First-principles data

crystal	case	functional	remark	energy of the segregated solute minus that at its most stable site in bulk W [eV]
diffusion of silicon along the Σ5 (310)[001] symmetrical tilt grain boundary in body-centered cubic tungsten	-	RPBE	the same calculation in r2SCAN missed its lab check	-1.05
B diffusion along the coincidence interface between W (110) and the N-terminated (111) face of TiN	14:13 heterointerface supercell, azimuthal angle 0.8°, misfit strain of 0.8% and -2.2% accommodated in TiN	RPBE	the same calculation in r2SCAN missed its lab check; an idealized interface	-1.84